Calculated properties

When the reaction Zr* + 4 F* + 2 Ga(NMe2)3(g) → Zr vacancy + ZrF2(NMe2)2(g) + 2 GaF(NMe2)2(g) at a top Zr atom (originally bonded to 6 F; already out on the surface, 6.4 Å from its lattice site) on fluorinated (1̄11) surface of monoclinic ZrO₂ with 18.0 F atoms per nm² (rebuilt surface geometry, in-plane cell area 1.33 nm²) is calculated with RPBE//r2SCAN+rVV10 (remark: r2SCAN+rVV10 missed its lab check on which materials etch; the surface has many rebuilt forms, and lower ones may exist; the surface is metastable, as it has a lower form), the ΔE_rxn per atom removed (overall reaction) is 1.56 eV. We ran r2SCAN+rVV10 on the reaction Sn* + 4 F* + 2 Hacnac(g) → Sn vacancy + SnF2(acnac)2(g) + 2 HF(g) (acnac = 4-iminopent-2-en-2-olate) at a top Sn atom (originally bonded to 5 O and 1 F) on SnO₂(110) (rutile, fluorinated, F coverage 9.3 nm⁻²) (1.29 nm^2 surface supercell) (remark: this method missed its lab check on which materials etch; sensitive to the slab's thickness) and found that its ΔE_rxn per atom removed (overall reaction) is 4.85 eV. We ran ωB97M-V//r2SCAN+rVV10 on the reaction Zr* + 4 F* + CH3OH(g) → Zr vacancy + ZrF3(OCH3)(g) + HF(g) at a top Zr atom (originally bonded to 6 F) on amorphous-state ZrF₄ (1.39 nm^2 surface supercell) (remark: r2SCAN+rVV10 missed its lab check on which materials etch; one site of one small amorphous model) and found that its ΔE_rxn per atom removed (overall reaction) is 3.33 eV. We ran ωB97M-V//r2SCAN+rVV10 on the reaction Ga* + 3 F* + HBr(g) → GaF2Br(g) + HF(g) at the added Ga atom (originally bonded to 6 F) on GaF₃(011̄2) with one added GaF₃ unit (2.01 nm^2 surface supercell) (remark: r2SCAN+rVV10 missed its lab check on which materials etch) and found that its ΔE_rxn per atom removed (overall reaction) is 2.23 eV.